Computed values

CsKH₂F₄ (space group I422) was studied in PET-MAD-S 1.6 (machine-learned potential) (remark: doubtful: the cell and its end members may not have kept one structure), where its E_mix (ref. KHF₂ and CsHF₂, both I4/mcm) equals 33.35 meV/atom.